| Formula | Case | Theory | Remark | Result |
|---|---|---|---|---|
| gas-phase reaction SiMe3(nPr) → SiHMe3 + propene | - | ωB97M-V//PBE0-D3(BJ) | not checked against measurements | reaction enthalpy at 298 K 118.4 kJ/mol; ΔrG (298 K, 1 bar) 70 kJ/mol; ΔrG (500 K, 1 bar) 35 kJ/mol; ΔrG (700 K, 1 bar) 0.0 kJ/mol |
| amorphous InGaZnO4 of low density (5.24 g/cm³) | O atom (bonded to 2 In and 1 Ga; 3.58 Å from the defect) at interstitial H (charge +1; as a hydroxyl; nearest metals In at 2.6 Å, In at 2.6 Å, In at 2.9 Å, Ga at 3.1 Å and In at 3.1 Å) | LAK on r2SCAN geometries | such values missed their lab check; a learned potential made the glass | ¹⁷O quadrupolar coupling constant C_Q 2.57 MHz |